Computed values

| formula | case | theory | remark | log10 of the gas-surface reaction rate per available site (s⁻¹) at a reactant partial pressure of 1 Torr and 100 °C | log10 of the gas-surface reaction rate per available site (s⁻¹) at a reactant partial pressure of 1 Torr and 200 °C | log10 of the gas-surface reaction rate per available site (s⁻¹) at a reactant partial pressure of 1 Torr and 300 °C | log10 of the gas-surface reaction rate per available site (s⁻¹) at a reactant partial pressure of 1 Torr and 400 °C |
|---|---|---|---|---|---|---|---|
| (101) surface of α-cristobalite SiO2 with 4.9 Q³ silanols per nm² | reaction O-AlMe(OiPr)* + H2 → O-AlH(OiPr)* + CH4 (co-reactant's ligand exchange; following O-H* + AlMe2(OiPr) → O-AlMe(OiPr)* + CH4; the grafted Al is bonded to one O and one OH of the surface), cell area 1.63 nm² | transition-state theory on rev-vdW-DF2//r2SCAN+rVV10 | r2SCAN+rVV10 missed its lab check on barriers | -22.5 | -17.1 | -13.5 | -11.0 |